{"compound": "In1 O7 Sc1 Si2", "space_group": "C2", "method": "HSEsol", "remark": "doubtful: it includes the strain energy of another functional's geometry", "energy of mixing from In2Si2O7 and Sc2Si2O7 in the C2/m structure [meV/atom]": 3.790}